First-principles data

substrate-free ZrO2 film with a thickness of 8 cation layers, cut parallel to the (011) plane of the polar Pca21 crystal, polar c axis, coverage of 4 H2O per 38 Å² on each face by r2SCAN+rVV10 (remark: not checked against measurements) → mean bond length of O bound to 3 cations (at the polarization's positive face) 2.09 Å, mean Bader charge of O bound to 3 cations (at the polarization's positive face) -1.31 e, mean bond length of OH bound to 1 cation (at the polarization's positive face) 2.12 Å, mean Bader charge of OH bound to 1 cation (at the polarization's positive face) -0.70 e, mean bond length of OH bound to 2 cations (at the polarization's positive face) 2.19 Å, mean Bader charge of OH bound to 2 cations (at the polarization's positive face) -0.72 e
substrate-free HfO2 film with a thickness of 5 cation layers, cut parallel to the (111) plane of the polar Pca21 crystal, polar direction c, 45 Å² surface cell with 2 H⁺ attached to the negative face and 2 OH⁻ to the positive face by r2SCAN+rVV10 (remark: not checked against measurements) → mean bond length of O bound to 3 cations (at the polarization's negative face) 2.15 Å, mean Bader charge of O bound to 3 cations (at the polarization's negative face) -1.34 e, mean bond length of O bound to 4 cations (at the polarization's negative face) 2.18 Å, mean Bader charge of O bound to 4 cations (at the polarization's negative face) -1.33 e, mean bond length of OH bound to 2 cations (at the polarization's negative face) 2.21 Å, mean Bader charge of OH bound to 2 cations (at the polarization's negative face) -0.71 e
a free-standing (110) film of 8 cation layers cut from monoclinic (P21/c) Hf0.5Zr0.5O2, Hf and Zr in alternate planes, with 2 × (O replaced by 2 F) on each face per 38 Å² cell by r2SCAN+rVV10 (remark: not checked against measurements) → mean bond length of O bound to 3 cations (at the face with the lower vacuum level) 2.08 Å, mean Bader charge of O bound to 3 cations (at the face with the lower vacuum level) -1.30 e